Computed values

1. CuAl2-type dichromium boride(100) surface, 5.1 Å thick film: r²SCAN (remark: doubtful) DOS within ~0.2 eV of E$_F$ 0.529 states/eV per atom, spin polarization near the Fermi level 33.31 %, maximum spin magnetic moment on a single atom 3.255 μB
2. Al$_4$CuPdCa$_2$(010) surface (Amm2), 4.2 Å thick film: HSE06 (remark: doubtful) DOS within ~0.2 eV of E$_F$ 0.433 states/eV per atom